DFT results

Formula & Space group & System & Functional & Remark & Formation enthalpy [eV] \\
\hline
Sn4SeTe3 & Cmmm & neutral Se-on-Te antisite (site 2 of 2), 32-atom cell, from the pure elements & r²SCAN+SOC & - & -0.32 \\
Sc$_2$GaAlN$_4$ & C2/m & neutral Al-on-Sc antisite defect, 32-atom supercell, referenced to the pure elements & BLYP & doubtful: it includes the strain energy of another functional's geometry & 1.20 \\
Ge$_6$SnSe$_8$ & - & neutral Ge vacancy in a sheet, 30-atom supercell, referenced to the pure elements & LDA & doubtful: it includes the strain energy of another functional's geometry & 1.01 \\
Co$_2$NiCu & P3m1 & neutral Ni-on-Cu antisite defect, 36-atom supercell, referenced to the pure elements & SCAN+rVV10 & doubtful: it includes the strain energy of another functional's geometry & -0.10 \\
InGa$_2$N$_2$As & P3m1 & neutral N vacancy (next to 4 Ga), 48-atom supercell, referenced to the pure elements & PET-OMat-S (machine-learned potential) & - & 1.27 \\
SnGeTe$_3$ & P$\bar{3}$1m & neutral Te-on-Sn antisite defect, 30-atom supercell, referenced to the pure elements & rVV10 & - & 0.78 \\
Y2MnPt3Al4 & P-4m2 & neutral Al vacancy (site 2 of 3), 30-atom cell, from the pure elements & HSE06 & doubtful: it includes the strain energy of another functional's geometry & 2.37 \\
CdSb$_2$ & I4$_1$22 & neutral Sb-on-Cd antisite defect, 24-atom supercell, Cd-rich conditions & PET-MAD-S 1.6 (machine-learned potential) & - & 1.25 \\
V$_2$CoAl & I4/mmm & neutral vanadium-on-Al antisite defect, 32-atom supercell, referenced to the pure elements & r²SCAN+rVV10 & - & 1.08 \\
Ga6N2P3As & P3m1 & neutral P-on-N antisite (site 1 of 2), 36-atom cell, from the pure elements & TM & doubtful: it includes the strain energy of another functional's geometry & -0.99 \\
Y3In3TiS8 & R-3m & neutral H interstitial, 30-atom cell, from the pure elements & r2SCAN & - & 1.27 \\
NbTi$_2$Si$_3$C$_6$ & P3m1 & neutral Si vacancy (site 2 of 3), 48-atom supercell, referenced to the pure elements & HSE06 & doubtful: it includes the strain energy of another functional's geometry & 4.55 \\
Sr2PtNi3Sb4 & P-4m2 & neutral Sb vacancy (site 1 of 3), 30-atom cell, from the pure elements & BEEF-vdW & doubtful: it includes the strain energy of another functional's geometry & 1.18 \\
La$_4$AgAl & P4/mmm & neutral Al-on-La antisite defect (next to 4 Ag, 1 Al and 9 La), 24-atom supercell, referenced to the pure elements & BEEF-vdW & doubtful: it includes the strain energy of another functional's geometry & 0.02 \\
Mo3SnS5Se3 & P3m1 & neutral Sn-on-S antisite (site 1 of 5), 36-atom cell, from the pure elements & rVV10 & - & 2.73 \\
Sc$_4$InAl$_2$N$_7$ & Cm & neutral In-on-Sc antisite defect (site 1 of 4), 42-atom supercell, referenced to the pure elements & HSE06 & doubtful: it includes the strain energy of another functional's geometry & 4.97 \\
Mo3ReS4Se4 & Pmm2 & neutral Se vacancy (next to 3 Mo), 24-atom cell, from the pure elements & TM & doubtful: it includes the strain energy of another functional's geometry & 3.08 \\
Be$_2$Zn$_4$SSe$_5$ & P3m1 & neutral Se-on-S antisite defect, 48-atom supercell, referenced to the pure elements & PET-MAD-S 1.6 (machine-learned potential) & - & 0.44 \\
Mo7RuN8 & P3m1 & neutral Mo vacancy (site 1 of 3), 32-atom cell, from the pure elements & PBEsol & - & 1.37 \\
CdPd$_3$O$_4$ & Pm$\bar{3}$n & neutral Cd self-interstitial, 32-atom supercell, referenced to the pure elements & r2SCAN & doubtful & 4.57 \\
PtPdS$_4$ & P2$_1$/c & neutral Pt-on-Pd antisite defect, 24-atom supercell, referenced to the pure elements & LDA & doubtful: it includes the strain energy of another functional's geometry & 0.06 \\
Zr$_5$C$_3$N$_2$ & R$\bar{3}$m & neutral Zr vacancy (site 2 of 3), 40-atom supercell, referenced to the pure elements & PBEsol & - & 6.48 \\
SrCuAs & I4$_1$md & neutral Cu-on-As antisite defect, 54-atom supercell, referenced to the pure elements & LDA & doubtful: it includes the strain energy of another functional's geometry & 2.83 \\
Li$_4$Cl$_3$Br & Pm$\bar{3}$m & neutral Li vacancy (next to 6 Cl), 32-atom supercell, referenced to the pure elements & PET-OMAD-S+D3(BJ) (machine-learned potential) & - & 3.55 \\
NaY$_2$AgSe$_4$ & P2/m & neutral Ag-on-Y antisite defect (site 1 of 2), 32-atom supercell, referenced to the pure elements & LDA & doubtful: it includes the strain energy of another functional's geometry & 5.74 \\
Fe$_5$Co$_3$B$_4$ & Cm & neutral Co vacancy (next to 4 B, 4 Co and 7 Fe), 36-atom supercell, referenced to the pure elements & BEEF-vdW & doubtful: it includes the strain energy of another functional's geometry & 1.89 \\
Ir$_4$Co & C2/m & neutral Co-on-Ir antisite defect, 30-atom supercell, Co-rich conditions & r2SCAN & - & 0.25 \\
NaYP2S6 & P-1 & neutral S vacancy (site 2 of 6), 40-atom cell, from the pure elements & PBEsol & - & 1.02 \\
SnGe$_{11}$ & Pm & neutral Ge vacancy (site 4 of 11), 24-atom supercell, Sn-rich conditions & PET-OMAD-S (machine-learned potential) & doubtful: a label or description may not fit the structure that was computed & 1.41 \\
PdTa$_2$Te$_6$ & C2/m & neutral Te vacancy (site 1 of 3), 27-atom supercell, referenced to the pure elements & PET-OMAD-S (machine-learned potential) & doubtful: it includes the strain energy of another functional's geometry & 2.40 \\
Sr2AuIn7 & P4mm & neutral B interstitial, 30-atom cell, from the pure elements & HSE06 & doubtful: it includes the strain energy of another functional's geometry & 3.13 \\
rock-salt SnSe & Fm-3m & neutral Sn-on-Se antisite, 32-atom cell, Sn-rich & r2SCAN & - & 1.10 \\